[r²SCAN] rhombohedral RuBO3 in R-3c: average volume per atom = 9.2 Å³/atom
[HSE06] orthorhombic CeTeCl in Pnma: theoretical E_gap = 1.49 eV
[r2SCAN+rVV10] BiMg7AlTe7 in R3m: average volume per atom = 33.2 Å³/atom
[r²SCAN] tetragonal Ca11CdO12 in P4/mmm: modulus of rigidity (G) = 80 GPa, modulus of elasticity = 195 GPa